Simulation summary

Formula; Space group; Case; Functional; Remark; Ionisation energy [eV]
Cu1 Mg1 P1(110) surface; F-43m; 10.2 Å film; r²SCAN; -; 3.78
cubic CaZrF6(001) surface; -; 12.8 Å film; HSE; -; 10.99
Ag2 Cu1 In1 Se4(100) surface; I-42m; 3.6 Å film; r²SCAN; -; 5.98
Ca1 Co1 F4(101) surface; I4_1/a; 9.4 Å film; PBEsol+U; -; 4.79
In1 N1 O1 Zn1(100) surface; Pca2_1; 8.8 Å film; r2SCAN+D3(BJ)-ATM; -; 5.51
GaAl2B2N5; Imm2; (010) surface, 7.1 Å film; r²SCAN; -; 4.20
Hf2 S3 Se1; Pm; 2D sheet, 2 layers; rVV10; -; 6.14
Co1 O3 Te1(001) surface; Pnma; 5.3 Å film; r²SCAN; not the ground state; 4.70
Au1 Ba2 P1(110) surface; Fm-3m; 16.5 Å film; HSE; -; 3.17
K1 Na2 P1(010) surface; Pmmn; 16.0 Å film; vdW-DF3-opt2; -; 2.88
Al1 As1 S1 Zn1(11-20) surface; R3m; 7.8 Å film; N12; -; 5.44
Ag1 In1 Te3 Zr1(010) surface; P2_1/m; 8.2 Å film; GGA-PBEsol; -; 4.99
SrHN; I4mm; (110) surface, 10.6 Å film; HSE; -; 2.90
Cu1 In1 S3 Sr1(001) surface; P2_1/m; 8.1 Å film; PBEsol+U; -; 5.10
LiZnCl3; Cmc21; sheet, 3 layers; vdW-DF3-opt2; -; 7.90
ScNb2O6; P21/c; (010) surface, 9.5 Å film; MS-PBEl; -; 4.50
Pb2 S3 Se3 Sn4(10-10) surface; P-3m1; 7.2 Å film; r2SCAN+rVV10; -; 4.95
Ge1 O8 Sc4(100) surface; C2/m; 15.1 Å film; r²SCAN; -; 8.18
Ba2 C1 I2 N2(010) surface; C2/m; 4.7 Å film; HSE; -; 5.94
CsK2CdF5; Immm; (010) surface, 9.6 Å film; r²SCAN; -; 6.77
Au3 O2 Rb5(100) surface; Pbam; 14.6 Å film; HSE; -; 3.35
Cu1 Ir1 S2(11-20) surface; R-3m; 14.3 Å film; r2SCAN+SOC; -; 5.29
As1 Cu1 Mg1(10-10) surface; P6_3mc; 7.1 Å film; HSEsol; -; 4.65
GeI2; R-3m; sheet, 3 layers; r2SCAN+rVV10; -; 5.94